First-principles data

We ran r2SCAN on the Cr$_{3}$InMn$_{2}$Se$_{8}$(01$\bar{1}$5) surface (R$\bar{3}$m) (terminated by Mn over 2 Se and, on the other side, terminated by Se over Se, Mn, InCr$_{2}$ and Se) and found that its mean surface energy γ is 0.57 J/m² and its average isotropic surface stress (positive = tensile) is 0.8 N/m.
When the Al$_{2}$Ti$_{6}$N(0001) surface (P$\bar{3}$m1) (terminated by Ti$_{3}$Al over N) is calculated with r2SCAN, the workfunction is 4.27 eV.
We ran r2SCAN with HSE06 band edges on the $\mathrm{Nd_{Te}}$ defect in MgTe$_{2}$O$_{5}$ (Pbcn) (remark: further charges may be stable) and found that its PL band width W(300 K) for electron capture by the 0 state is 0.68 eV.
When the $\mathrm{Li_{Zn}}$ defect in AlZnAsSe (R3m) is calculated with r2SCAN with HSE06 band edges (remark: further charges may be stable), the transition level ε(-/0) measured from the VBM is 0.51 eV and the transition level ε(-/0) measured down from the CBM is 1.90 eV.